According to DFT (LDA), C22H24O4 (P-1) has a mean electron mass of 3.17 m_e. At the DFT-r2SCAN level, Mg5B3O9F (Cm) shows an energy of formation of -2.97 eV/atom. According to vdW-DF-cx, Al2CrIn (I4/mmm) has a density of states within about 0.4 eV of the Fermi level of 0.397 states/eV per atom and a largest spin moment on one atom of 2.069 μB. At the DFT-PBEsol level, Al2Ca (R-3m) (keeping the CaSn2 lattice) shows a density of states within about 0.2 eV of the Fermi level of 1.039 states/eV per atom and a mean Fermi velocity of 4.092 10⁵ m/s. At the r2SCAN+D3(BJ)-ATM level, SnV2 (Cmcm) (keeping the V2Al lattice) shows a density of states within about 0.2 eV of the Fermi level of 0.546 states/eV per atom. At the PBEsol+DMFT level, CoFeZr (Imma) shows a largest lasting moment of a d shell in the paramagnet of 1.074 μB, a largest instantaneous moment of a d shell of 2.069 μB and a mass enhancement of the quasiparticles of 2.100. At the DFT-r2SCAN level, Ca2Cu2ZnO2S2 (I4/mmm) shows a mean electron mass of 0.26 m_e. According to DFT-r2SCAN, DyRu2BP (Cmcm) has a volume of 15.0 Å³/atom. According to revTPSS, CoIrLu2 (P4/mmm) (remark: doubtful: the cell may not be fully relaxed) has a density of states within about 0.2 eV of the Fermi level of 0.348 states/eV per atom, a mean Fermi velocity of 6.352 10⁵ m/s, a spin polarisation near the Fermi level of 29.49 % and a largest spin moment on one atom of 0.694 μB. At the DFT-HSE06 level, cubic Ba2BiO6Ta shows a lattice constant a of 8.592 Å, a density of 7.965 g/cm³ and a mean distance to the nearest neighbour of 2.228 Å. According to SevenNet-0 (machine-learned potential), BaCoO6PbU (P4/nmm) has a transverse speed of sound in a polycrystal of 2.304 km/s and an elastic Debye temperature of 306.9 K. At the WC level, bismuth antimonate (Cmc21) (remark: doubtful: it includes the strain energy of another functional's geometry) shows an energy of formation of -1.39 eV/atom. According to SOGGA, AlHgZr2 (P4/mmm) (remark: without LO-TO splitting) has a top optical phonon of 313 cm-1. At the MS0 level, Mg2LuBiO6 (R3) (remark: doubtful) shows a hole mass (harmonic mean over directions) of 2.431 m_e. At the DFT-HSE06 level, Nb3TiSi2Sn2 (P-3m1) (P-3m1 order with 5% unlike pairs) shows a calculated band gap of 0.00 eV. According to DFT-PBEsol, CaO5Sr4 (C2/m) has an energy of formation of -2.86 eV/atom. At the DFT-PBEsol level, CN4SiSr2 (C2/m) (ε_biax = -2.4% in the (001) plane, all other strains zero) shows a mean distance to the nearest neighbour of 1.686 Å, a shortest distance from C to its first shell of neighbours of 1.237 Å and a longest distance from C to its first shell of neighbours of 1.237 Å. At the DFT-r2SCAN level, GeNi5 (C2/m) (ε_biax = +1% in the (100) plane) shows a longest distance from Ni to its first shell of neighbours of 2.540 Å and a strain normal to the (100) plane of -0.825 %. At the GLLB-SC level, C4Ge3Si (P-6m2) shows a hole mass (harmonic mean over directions) of 0.842 m_e. At the DFT-r2SCAN level, GeNi3Pd3Si5 (P4mm) shows a bulk modulus of 166 GPa. At the DFT-HSE06 level, Cs5AuO2Te (P4/mmm) shows a volume of 39.4 Å³/atom. At the vdW-DF-C09 level, C5Si6Sn (P3m1) (under an applied pressure of 1.5 GPa) shows a density of states within about 0.4 eV of the Fermi level of 0.245 states/eV per atom. According to WC, YPd2Al (P63/mmc) (+1% biaxial strain in the (0001) plane) has a calculated band gap of 0.00 eV. At the HSE12s level, Ir2Ni (P-3m1) (ε_biax = +1.5% in the (11-20) plane, all other strains zero) shows a density of states within about 0.2 eV of the Fermi level of 0.698 states/eV per atom, a mean Fermi velocity of 6.330 10⁵ m/s, an energy relative to the unstrained cell of 14.31 meV/atom and a mean in-plane stress, positive in tension of 11.32 GPa.